rhombohedral BeZnSe₂ in R3m by r2SCAN meta-GGA → energy separation between the two highest valence bands 0.00 eV
tetragonal Pt₃Pd₁₂Mg in P4/mmm by r2SCAN meta-GGA → (ρλ)_max (worst transport axis) 14.6 ×10⁻¹⁶ Ω m², spin polarization of the current 16 %
tetragonal HfMg₁₄Ca in P4/mmm by r2SCAN meta-GGA → Drude plasma frequency 4.08 eV, RMS Fermi velocity 5.55 ×10⁵ m/s, ρ0λ product 18.0 ×10⁻¹⁶ Ω m², minimum plasma frequency 4.04 eV, maximum plasma energy ħω_p 4.10 eV, best-axis ρλ 17.9 ×10⁻¹⁶ Ω m²
MgSbS2Br in C2/m, 121Sb Mössbauer spectrum by r²SCAN+rVV10 → isomer shift (IS) at the Sb site relative to InSb -6.40 mm/s, nuclear quadrupole coupling constant of antimony 9.95 mm/s, zz component of the Sb electric-field-gradient tensor in its principal axis system -22.7 ×10²¹ V/m², asymmetry parameter η of the Sb EFG tensor 0.08
cubic MnMoV₂ in Fm3̄m by r2SCAN meta-GGA → electronic density of states at the Fermi level N(EF) 0.48 per eV per atom
tetragonal Nb₅SiAs₂ in I4/mcm by r2SCAN meta-GGA → cell volume per atom 16.3 Å³/atom
triclinic Ti₃Mn₅Ca₇SrO₂₃ in P1 by r²SCAN+U → zz component of the Sr electric-field-gradient tensor in its principal axis system 3.94 ×10²¹ V/m², asymmetry parameter η of the Sr EFG tensor 0.61, Sr quadrupolar coupling constant CQ (absolute value) 29.1 MHz, highest Sr NQR frequency 4.69 MHz
trigonal Al₆ZnCu₁₀ in P3̄1m by r2SCAN meta-GGA → real relative permittivity (n² − k²) at 633 nm -3.5, imaginary relative permittivity (2nk) at 633 nm 19
orthorhombic Ga₂NiPr in Cmmm by r2SCAN meta-GGA → number of 4p electrons per gallium atom in filled states 2.3, DOS-weighted average of E − EF over occupied Ga 4p states -2.47 eV
triclinic Al₂Ga₂Zn₃ in P1̄ by r2SCAN meta-GGA → mean atoms-in-molecules (AIM) charge on Zn -0.31 e, mean atoms-in-molecules (AIM) charge on Ga -0.33 e, mean atoms-in-molecules (AIM) charge on Al 0.79 e
tetragonal AlGaCo₄Mn₂ in P4/mmm by r2SCAN meta-GGA → electronic density of states at the Fermi level N(EF) 0.52 per eV per atom
triclinic Ag₉Ge₂O₁₁N in P1 by r2SCAN meta-GGA → stiffness matrix element C45 -2.4 GPa, stiffness matrix element C46 -1.0 GPa, stiffness matrix element C56 2.2 GPa
orthorhombic In₄Au₄Sr₃ in Immm by r2SCAN meta-GGA → number of 5d electrons per gold atom in filled states 9.7, DOS-weighted average of E − EF over occupied Au 5d states -4.86 eV, number of 5s electrons per indium atom in filled states 1.4, DOS-weighted average of E − EF over occupied In 5s states -5.50 eV, number of 5p electrons per indium atom in filled states 2.5, DOS-weighted average of E − EF over occupied In 5p states -2.79 eV
tetragonal RuNi₂Ta in I4/mmm by r2SCAN meta-GGA → absorption cross section per unit volume of a small sphere in water from 400 to 700 nm 7.9 μm²/μm³, absorption cross section per unit volume of a small sphere in water from 700 to 1350 nm 3.1 μm²/μm³
La2Cu3GaAl4 in P-4m2 by r2SCAN meta-GGA → (ρλ)_max (worst transport axis) 24.2 ×10⁻¹⁶ Ω m²
RbCdCrF6 in Imma by r²SCAN+U → cell volume per atom 15.5 Å³/atom
monoclinic GeOSe in P2₁/c by r²SCAN+rVV10 → elastic shear modulus 13.7 GPa, modulus of elasticity in tension 33.6 GPa, transverse contraction ratio 0.22, density ρ 4.27 g/cc, B 14.9 GPa, universal elastic anisotropy index 2.8
cubic ZrMnSr₂O₆ in Fm3̄m by r²SCAN+U → bulk elastic modulus 179 GPa
tetragonal In₂PtNiMg₂Li₂ in P4̄m2 by r2SCAN meta-GGA → unscreened Drude plasma frequency ħω_p 6.72 eV, lowest bare plasma energy over all polarisations 6.42 eV, ħω of the lowest plasmon 12.76 eV, Q_LSP (−ε′/ε″) at 633 nm 0.76, solar-weighted absorptance of an optically thick sample 30 %, luminous transmittance of a 10 nm thick film 43 %
monoclinic C₁₀H₄O₂S₂ in P2₁/c by r²SCAN+rVV10 → elastic shear modulus 6.7 GPa, modulus of elasticity in tension 17.6 GPa, transverse contraction ratio 0.31, density ρ 1.78 g/cc, B 15.0 GPa, universal elastic anisotropy index 4.1
hexagonal CoScAs in P6̄2m by r2SCAN meta-GGA → electronic density of states at the Fermi level N(EF) 0.16 per eV per atom
orthorhombic PdRhB in Fdd2 by r2SCAN meta-GGA → zz component of the B electric-field-gradient tensor in its principal axis system 0.56 ×10²¹ V/m², asymmetry parameter η of the B EFG tensor 0.96, B quadrupolar coupling constant CQ (absolute value) 0.553 MHz, highest B NQR frequency 0.316 MHz
monoclinic Sn₄SI₆ in C2/m by r²SCAN+SOC → band gap Eg including spin-orbit coupling (r2SCAN) 1.29 eV
monoclinic NaNS₂O₄F₂ in P2₁/c by HSE06 hybrid DFT → theoretical Eg (direct) 7.64 eV, theoretical band gap with SOC 7.64 eV